DFT results

an extra Co atom in amorphous LaAlO3 (charge +3, mean over cells' lowest sites) was studied in r2SCAN (remark: this method missed its lab check; a learned potential made the glass), where its separation of the cobalt atom from its closest neighbor equals 1.81 Å.